{"compound": "CsI3Sn", "space_group": "Cmcm, #63", "method": "HSE06 hybrid DFT", "calculated VBM–CBM gap [eV]": 2.11}
{"compound": "MgNbN2", "space_group": "R-3m", "method": "r2SCAN meta-GGA", "calculated VBM–CBM gap [eV]": 0.00}
{"compound": "chalcopyrite-type CuN2P", "method": "HSE06 hybrid DFT", "calculated VBM–CBM gap [eV]": 3.29}
{"compound": "half-Heusler TiRhSb", "space_group": "F-43m", "method": "r²SCAN+rVV10", "calculated VBM–CBM gap [eV]": 0.95}
{"compound": "La2SbI2", "space_group": "R-3m", "method": "rev-vdW-DF2", "calculated VBM–CBM gap [eV]": 0.00}
{"compound": "LiSb2Te3Th4", "space_group": "R-3m, #166", "method": "r²SCAN+rVV10", "calculated VBM–CBM gap [eV]": 0.00}
{"compound": "CaClI", "space_group": "P4/nmm, #129", "method": "r2SCAN meta-GGA", "calculated VBM–CBM gap [eV]": 4.17}
{"compound": "F32PdSn7", "space_group": "P4/mmm, #123", "method": "optB86b-vdW", "calculated VBM–CBM gap [eV]": 0.37}
{"compound": "Br2LuO2Y", "space_group": "Pmma, #51", "method": "DD-r²SCANH with spin-orbit coupling", "calculated VBM–CBM gap [eV]": 6.71}
{"compound": "cubic spinel GeO4Zn2", "method": "HSE06 hybrid DFT", "calculated VBM–CBM gap [eV]": 3.47, "observed": "GeO4Zn2 (willemite, R-3): band gap 4.6 eV"}
{"compound": "Bi2In4NiPa2", "space_group": "I4/mmm, #139", "method": "r2SCAN meta-GGA", "calculated VBM–CBM gap [eV]": 0.00}
{"compound": "Ga3Rh4Sn2", "space_group": "R-3m, #166", "method": "DFT (PBEsol)", "calculated VBM–CBM gap [eV]": 0.00}